First-principles data

LuCuO₃ (Pnma, #62) | r2SCAN | Cu–O nearest-neighbor distance: 1.83 Å | Lu–O nearest-neighbor distance: 2.24 Å
LiCaUF₈ (I-4, #82) | r2SCAN+U | Li–F nearest-neighbor distance: 1.90 Å | U–F nearest-neighbor distance: 2.17 Å | Ca–F nearest-neighbor distance: 2.29 Å
Cu2ZnSiTe2S2 (C2) | r2SCAN | Si–S nearest-neighbor distance: 2.18 Å | Cu–S nearest-neighbor distance: 2.30 Å | Zn–S nearest-neighbor distance: 2.39 Å | Si–Te nearest-neighbor distance: 2.53 Å
Sr2FeMoO6 (I4/m) | r2SCAN+U | Mo–O nearest-neighbor distance: 1.90 Å | Fe–O nearest-neighbor distance: 2.01 Å | Sr–O nearest-neighbor distance: 2.60 Å
BaSc₂O₄ (Fd-3m, #227) | r2SCAN | Sc–O nearest-neighbor distance: 2.16 Å | Ba–O nearest-neighbor distance: 2.43 Å
Hf₃O₃N₂ (Cmcm, #63) | r2SCAN | Hf–O nearest-neighbor distance: 2.06 Å | Hf–N nearest-neighbor distance: 2.11 Å
MgCd₂O₃ (Cc, #9) | r2SCAN | Mg–O nearest-neighbor distance: 1.96 Å | Cd–O nearest-neighbor distance: 2.19 Å
BaLa2O4 (Cmcm) | r2SCAN | La–O nearest-neighbor distance: 2.36 Å | Ba–O nearest-neighbor distance: 2.60 Å
Ca₃CrN₃ (Cmcm, #63) | r2SCAN | Cr–N nearest-neighbor distance: 1.75 Å | Ca–N nearest-neighbor distance: 2.37 Å
Fe(TeO₃)F (P2₁/c, #14) | r2SCAN+U | Te–O nearest-neighbor distance: 1.88 Å | Fe–O nearest-neighbor distance: 1.94 Å | Fe–F nearest-neighbor distance: 1.99 Å
CsCu₂ICl₂ (P2₁/m, #11) | r2SCAN+rVV10 | Cu–Cl nearest-neighbor distance: 2.34 Å | Cu–I nearest-neighbor distance: 2.64 Å | Cs–Cl nearest-neighbor distance: 3.43 Å
Ta2Co (I4/mcm) | r2SCAN | shortest Co–Co distance: 2.48 Å | Ta–Co nearest-neighbor distance: 2.60 Å
Ruddlesden–Popper Sr₄Ru₃O₁₀ (Cmce, #64) | r2SCAN | Ru–O nearest-neighbor distance: 1.97 Å | Sr–O nearest-neighbor distance: 2.46 Å
Na2Cu2Si4O11 (P-1) | r2SCAN | Si–O nearest-neighbor distance: 1.59 Å | Cu–O nearest-neighbor distance: 1.91 Å | Na–O nearest-neighbor distance: 2.29 Å
Al₇C₃N₃ (P6₃mc, #186) | r2SCAN | Al–N nearest-neighbor distance: 1.81 Å | Al–C nearest-neighbor distance: 1.90 Å
Ti₃O₃N₂ (Cmc2₁, #36) | r2SCAN | Ti–N nearest-neighbor distance: 1.87 Å | Ti–O nearest-neighbor distance: 1.90 Å